{"formula": "α-Ge", "case": "carbon in an interstitial position, at the measured lattice, charge 0, atom: Ge with 1 C at 1.85 Å and 2 Ge at 2.38 to 2.39 Å, 1.8 Å from the defect", "xc": "r²SCAN", "remark": "the ground state's spin is unsure", "Bader charge of Ge (ground state) [e]": 0.49}